First-principles data

With HSE06 hybrid DFT, we obtain for the lithium-sulfur pair (Li_Ga–S_O) in beta-Ga2O3 [C2/m, no. 12] (charge-state-specific ground-state geometry) (remark: its two charges lie on unlike sites or axes; a charge isn't stable at this strain; not checked against measurements) a transition level above the valence band top at -1% strain under uniaxial stress along [100] (+2/0) of 2.521 eV.